Calculated properties

Crystal; Space group; Method; Result
ScLaS3; Cmcm; r2SCAN meta-GGA; "lowest optical phonon at the zone centre (negative if imaginary) 83.07 cm⁻¹; mean electronic relative permittivity 7.413; long-wavelength refractive index (mean over directions) 2.723"
γ-indium(II) selenide; -; vdW-DF2; lowest optical phonon at the zone centre (negative if imaginary) 36.50 cm⁻¹